Computed values

* Sm4Re3Al5 in P21: DFT (r2SCAN) V/N 19.9 Å^3/atom
* Al2GeO5 in Pnma: hybrid DFT (HSE06) calculated direct gap Eg^dir 5.79 eV
* RuTi₁₆Mg₁₅O₄₈ in R3, start: HSE06: G₀W₀@HSE06 with spin-orbit coupling calculated E_gap 3.13 eV
* Ba₃KSi₅B₇O₂₄ in P3: DFT (r2SCAN) V/N 11.7 Å^3/atom